Calculated properties

Crystal & Symmetry & Case & Functional & Remark & Result \\
\hline
Pt2Mo-type VNi$_2$ & - & -0.5% biaxial strain in the (100) plane & PET-OMAD-S (machine-learned potential) & - & E(ε) − E(0) 0.723 meV per atom; mean in-plane stress σ$_∥$ (positive = tensile) -2.057 GPa \\
trigonal magnesium phosphide (Mg$_3$P$_2$) & P$\bar{3}$m1 & +1% biaxial strain in the (0001) plane & GGA-PBEsol & - & E(ε) − E(0) 1.770 meV per atom; mean in-plane stress σ$_∥$ (positive = tensile) 1.458 GPa \\
rhombohedral ScGeSbTe$_4$ & R3m & -1% biaxial strain in the (0001) plane & r2SCAN+rVV10 & - & E(ε) − E(0) 1.511 meV per atom; mean in-plane stress σ$_∥$ (positive = tensile) -0.808 GPa \\
Ta2Nb2WC5 & R-3m & +1% biaxial strain in the (0001) plane & GGA-PBEsol & - & E(ε) − E(0) 3.661 meV per atom; mean in-plane stress σ$_∥$ (positive = tensile) 5.890 GPa \\
orthorhombic MgZnSnO$_4$ & Imma & +0.8% biaxial strain in the (001) plane & SevenNet-l3i5 (machine-learned potential) & - & E(ε) − E(0) 0.658 meV per atom; mean in-plane stress σ$_∥$ (positive = tensile) 1.093 GPa \\
monoclinic titanium orthosilicate (TiSiO$_4$) & P2 & +3% shear strain between [100] and [001] & rigid-ion Morse (force field) & - & E(ε) − E(0) 1.091 meV per atom; shear stress 0.780 GPa \\
monoclinic Zn$_6$WTeN$_8$ & Pm & +1.2% uniaxial strain along [001] & SevenNet-l3i5 (machine-learned potential) & - & E(ε) − E(0) 0.844 meV per atom; longitudinal stress in uniaxial tension (+) or compression (−) 1.770 GPa \\
monoclinic Ag$_5$NiSn$_2$ & Pm & +1.2% biaxial strain in the (100) plane & PET-OMat-S (machine-learned potential) & - & E(ε) − E(0) 1.524 meV per atom; mean in-plane stress σ$_∥$ (positive = tensile) 1.110 GPa \\
GaAlO3 & R-3 & +2.4% biaxial strain in the (10-10) plane, other dimensions held & GGA-PBE & doubtful & E(ε) − E(0) 15.80 meV per atom \\
trigonal Cu$_2$CdSnO$_4$ & P$\bar{3}$m1 & +1.6% biaxial strain in the (11-20) plane, other dimensions held & MACE-MPA-0 (machine-learned potential) & - & E(ε) − E(0) 5.972 meV per atom; mean in-plane stress σ$_∥$ (positive = tensile) 3.799 GPa \\
cubic sodium selenoantimonate & - & +2.4% biaxial strain in the (001) plane & GGA-PBEsol & - & E(ε) − E(0) 3.808 meV per atom; mean in-plane stress σ$_∥$ (positive = tensile) 0.856 GPa \\
monoclinic SnGeSi$_4$O$_{12}$ & C2 & -2% biaxial strain in the (001) plane & rigid-ion Morse (force field) & - & E(ε) − E(0) 2.810 meV per atom; mean in-plane stress σ$_∥$ (positive = tensile) -1.598 GPa \\